- AlN, pair made of Sc incorporated on the Al sublattice and Li incorporated on the Al sublattice, charge 0, spin 1, about Cs symmetry, nucleus: N with 4 Al at 1.88 to 1.90 Å, 2.92 Å from the atom with the most spin, mean of 2 alike: r2SCAN on HSE06 geometries (remark: in a test radical the isotropic part was over 25% off the all-electron value) isotropic ¹⁴N hyperfine coupling a 1.73 MHz, axial ¹⁴N hyperfine coupling b (A∥ = a + 2b) 1.27 MHz
- h-BN [P6_3/mmc], pair made of a B-on-N antisite defect and Al incorporated on the B sublattice, at the measured lattice, charge +1, spin 1/2, about Cs symmetry, nucleus: N with 3 B at 1.40 to 1.46 Å, 2.71 Å from the atom with the most spin, mean of 2 alike: r2SCAN on HSE06 geometries (remark: in a test radical the isotropic part was over 25% off the all-electron value) isotropic ¹⁴N hyperfine coupling a 2.53 MHz, axial ¹⁴N hyperfine coupling b (A∥ = a + 2b) 2.29 MHz
- GaN, Mo incorporated on the Ga sublattice, charge +2, spin 1/2, about Cs symmetry, nucleus: N with 1 Mo at 1.93 Å and 3 Ga at 2.03 Å, 1.93 Å from the atom with the most spin: r2SCAN on HSE06 geometries (remark: in a test radical the isotropic part was over 25% off the all-electron value) isotropic ¹⁴N hyperfine coupling a 0.19 MHz, axial ¹⁴N hyperfine coupling b (A∥ = a + 2b) 2.59 MHz
- β-Si3N4 [P6_3/m], Bi incorporated on the Si sublattice, charge -2, spin 1/2, about Cs symmetry, nucleus: N with 3 Si at 1.74 to 1.75 Å, 3.3 Å from the atom with the most spin, mean of 2 alike: r2SCAN on HSE06 geometries (remark: in a test radical the isotropic part was over 25% off the all-electron value) isotropic ¹⁴N hyperfine coupling a 4.58 MHz, axial ¹⁴N hyperfine coupling b (A∥ = a + 2b) 0.81 MHz